{"compound": "scandium phosphate", "space_group": "Cmcm, #63", "method": "r²SCAN+U", "shear modulus G [GPa]": 65, "modulus of elasticity in tension [GPa]": 161}
{"compound": "Sr₂InAl₃", "space_group": "Cm, #8", "method": "r2SCAN", "r2SCAN resistivity of a square wire of width 8 nm at 300 K, including any spin-orbit correction [μΩ·cm]": 46.0, "electron transport relaxation time τtr at 300 K (Drude model, r2SCAN, incl. any SOC correction) [fs]": 24.2, "ρph(77 K) from Ziman's formula (r2SCAN, with any SOC correction) [μΩ·cm]": 4.80, "unscreened free-carrier plasma energy (r2SCAN meta-GGA, any SOC correction included) [eV]": 2.47, "(1/ρ)(dρ/dT) of the phonon-limited resistivity at 300 K in r2SCAN with any SOC correction [% per K]": 0.370, "resistivity anisotropy ρ_max/ρ_min": 2.60}
{"compound": "Nb₂MnB₂", "space_group": "P4/mbm, #127", "method": "r2SCAN", "C*": 2, "L* value": 77, "red–green coordinate a*": 1, "b*": 2, "lowest of the three principal plasma energies [eV]": 2.64, "ratio of the two largest principal plasma energies (smaller/larger)": 0.98}
{"compound": "BaGe2P2", "space_group": "P42mc", "system": "(100) surface", "method": "r²SCAN+rVV10", "ionization energy [eV]": 2.41}
{"compound": "Ni₃ZnSi₂", "space_group": "P1, #1", "method": "r2SCAN", "ratio of the two largest principal plasma energies (smaller/larger)": 0.97, "solar absorption efficiency of a flat surface [%]": 46, "visible light transmittance of a film 10 nm thick [%]": 21, "plasmonic quality factor −ε1/ε2 at 633 nm": 0.00, "spectral reflectance at 633 nm [%]": 54, "reflectance difference between polarizations at 633 nm [points]": 2}
{"compound": "C40 niobium disilicide", "system": "(112̄1) face", "method": "r2SCAN", "surface energy per unit area [J/m²]": 2.04}
{"compound": "Mg₂GeS₄", "space_group": "Pnma, #62", "method": "r²SCAN+rVV10", "density [g/cm3]": 2.92, "formation energy ΔEcp relative to the most competing phases [meV atom⁻¹]": -39, "E_coh [eV atom⁻¹]": 4.03}
{"compound": "AcSiSe3", "space_group": "P21/c", "method": "Boltzmann equation in r²SCAN", "off-diagonal fraction κOD/κL at 300 K (BTE, r2SCAN) [%]": 8.67, "ratio of largest to smallest principal lattice thermal conductivity at 300 K from the phonon Boltzmann equation at the r²SCAN level": 1.31, "minimum over directions of the r2SCAN lattice thermal conductivity (LTC) at 300 K [W/mK]": 1.12, "r2SCAN BTE mode-averaged phonon linewidth normalized by frequency at 300 K [%]": 1.73, "average lattice thermal conductivity at 300 K from the Boltzmann transport equation with r2SCAN [W/mK]": 1.35}
{"compound": "rock-salt magnesium sulfide", "method": "AMSET without the carriers' screening of phonons (r²SCAN's bands fitted to HSE06's, with spin-orbit coupling)", "μe (AMSET, 900 K) [cm2/V·s]": 12, "peak n-type thermoelectric power factor S²σ at 900 K from AMSET [μW/(cm K²)]": 8.7, "Seebeck coefficient calculated with AMSET at 900 K and an electron concentration of 10¹⁹ cm⁻³ [μV/K]": -388, "peak n-type ZT at 900 K with an assumed lattice thermal conductivity": 0.51, "μe (AMSET, 900 K, second-best axis) [cm2/V·s]": 12, "1/τ_POP (electrons, pure crystal, 900 K) [per ps]": 380.8}
{"compound": "ErFe8Al4", "space_group": "I4/mmm", "method": "r²SCAN+DMFT at 600 K with a fixed double counting", "relative resistivity variation (assumed scattering rate 1/τ → 0.1/τ) [%]": 8, "paramagnetic PF (DMFT, 600 K) [μW/(cm K²)]": 0.1, "paramagnetic DMFT electronic thermal conductivity at 600 K [W/mK]": 11.6}
{"compound": "LaPdIn5", "space_group": "P4/mmm", "method": "r²SCAN+rVV10", "volume [Å3/atom]": 24.3}
{"compound": "BeHgSn₂As₄", "space_group": "I4̄2m, #121", "method": "HSE06", "calculated band gap Eg [eV]": 0.49}
{"compound": "CsPd₄Sb₁₂", "space_group": "Im3̄, #204", "system": "(100) face", "method": "r2SCAN", "surface energy per unit area [J/m²]": 0.43}
{"compound": "CuHg₂GaTe₄", "space_group": "I4̄2m, #121", "method": "Boltzmann equation in r²SCAN+rVV10", "remark": "without scattering by electrons", "ratio of largest to smallest principal lattice thermal conductivity at 300 K from the phonon Boltzmann equation at the r²SCAN level": 1.66, "κ_lat along the lowest-conductivity axis (T = 300 K, BTE, r²SCAN) [W/mK]": 0.94, "average lattice thermal conductivity at 300 K from the Boltzmann transport equation with r2SCAN [W/mK]": 1.35}
{"compound": "Mg3IrO6", "space_group": "R-3", "method": "HSE06", "calculated direct gap Eg^dir [eV]": 1.94, "calculated band gap including spin-orbit coupling [eV]": 1.60}
{"compound": "zirconium disilicide", "space_group": "Cmcm, #63", "method": "Meep, on r²SCAN", "contrast of the reticle's dense line/space pattern [%]": 91.6, "best focus (BF) difference between two pitches on the photomask [nm]": 8.9}
{"compound": "SrCdGa₄O₈", "space_group": "Imm2, #44", "system": "(100) face", "method": "r2SCAN", "surface energy per unit area [J/m²]": 1.16}
{"compound": "Cu7Al", "space_group": "Fm-3m", "method": "r2SCAN", "r2SCAN resistivity of a square wire of width 8 nm at 300 K, including any spin-orbit correction [μΩ·cm]": 13.3, "electron transport relaxation time τtr at 300 K (Drude model, r2SCAN, incl. any SOC correction) [fs]": 22.3, "ρph(77 K) from Ziman's formula (r2SCAN, with any SOC correction) [μΩ·cm]": 0.52, "unscreened free-carrier plasma energy (r2SCAN meta-GGA, any SOC correction included) [eV]": 7.89, "relative temperature coefficient of the electron-phonon resistivity, d(ln ρ)/dT, at 300 K [% per K]": 0.367, "ratio of worst-direction to best-direction resistivity in r2SCAN, after any SOC correction": 1.00}
{"compound": "Cr7(PO4)6", "space_group": "P-1", "method": "r²SCAN+U", "B0 [GPa]": 142}
{"compound": "Hf₂MoAl₃", "space_group": "R3̄m, #166", "method": "Eliashberg theory (on r²SCAN's linear response, with PBEsol's spin-orbit correction)", "Sommerfeld coefficient γ (r2SCAN, SOC-corrected where applicable) [mJ/(mol K²)]": 11.74, "Tc (anisotropic Eliashberg, r2SCAN, any SOC correction included) [K]": 0.7, "electron-phonon coupling strength": 0.43, "Tc (isotropic Migdal–Eliashberg) [K]": 0.5, "clean-limit London penetration depth (r2SCAN, with any spin-orbit correction) [nm]": 63, "clean-limit coherence length (r2SCAN, with any SOC correction) [nm]": 759}
{"compound": "BaPt₆P₂", "space_group": "Pa3̄, #205", "method": "r2SCAN", "density [g/cm3]": 14.38, "formation energy ΔEcp relative to the most competing phases [meV atom⁻¹]": -30, "E_coh [eV atom⁻¹]": 5.48, "N(EF) [per eV per atom]": 0.39}
{"compound": "Y₃GaO₆", "space_group": "Cmc2₁, #36", "method": "Boltzmann equation in r²SCAN", "off-diagonal fraction κOD/κL at 300 K (BTE, r2SCAN) [%]": 7.71, "ratio of largest to smallest principal lattice thermal conductivity at 300 K from the phonon Boltzmann equation at the r²SCAN level": 1.66, "minimum over directions of the r2SCAN lattice thermal conductivity (LTC) at 300 K [W/mK]": 4.38, "r2SCAN BTE mode-averaged phonon linewidth normalized by frequency at 300 K [%]": 1.80, "average lattice thermal conductivity at 300 K from the Boltzmann transport equation with r2SCAN [W/mK]": 5.75}
{"compound": "Ag₂ZnSiTe₃S", "space_group": "Cm, #8", "method": "Boltzmann equation in r²SCAN", "off-diagonal fraction κOD/κL at 300 K (BTE, r2SCAN) [%]": 12.47, "ratio of largest to smallest principal lattice thermal conductivity at 300 K from the phonon Boltzmann equation at the r²SCAN level": 1.45, "κ_lat along the lowest-conductivity axis (T = 300 K, BTE, r²SCAN) [W/mK]": 0.67, "r2SCAN BTE mode-averaged phonon linewidth normalized by frequency at 300 K [%]": 4.67, "average lattice thermal conductivity at 300 K from the Boltzmann transport equation with r2SCAN [W/mK]": 0.83}
{"compound": "V5Ge3B", "space_group": "P63/mcm", "method": "r2SCAN", "density [g/cm3]": 7.01, "formation energy ΔEcp relative to the most competing phases [meV atom⁻¹]": 9, "E_coh [eV atom⁻¹]": 5.08, "N(EF) [per eV per atom]": 0.46}